GGA-PBE predicts that PbCdSSe [R3m] has a unit-cell edge length a of 4.240 Å, a cell parameter along the c axis of 22.85 Å, a density of 6.030 g cm⁻³, an average nearest-neighbor distance ⟨dNN⟩ of 2.654 Å and a closest atom–atom distance of 2.550 Å.
GGA-PBE gives a (112̄0) slab of C2 W1 Zr1 (about 9 Å thick (on the ordered crystal's own axes)) a density of states within about 0.2 eV of the Fermi energy of 0.531 states/eV per atom.